{"formula": "a-InGaZnO4 (low density, 5.24 g/cc)", "case": "O atom (bonded to 1 In and 2 Ga; 3.26 Å from the defect) at an O vacancy (charge +2; the missing O was bonded to 1 Ga and 2 Zn; nearest metals Zn at 2.1 Å, Zn at 3.1 Å, Zn at 3.3 Å, Zn at 3.4 Å and In at 3.4 Å)", "xc": "DFT (r2SCAN)", "remark": "not checked against measurements; a learned potential made the glass; includes a lasting rearrangement of the glass; without the cell's charged background, about 0.2 eV higher per unit of positive charge; with the core hole its sign may differ", "initial-state O 1s binding-energy shift (relative to its element's mean in the defect-free film) [eV]": 0.53, "initial-state O 1s binding-energy shift (relative to the same atom without the defect) [eV]": 0.04}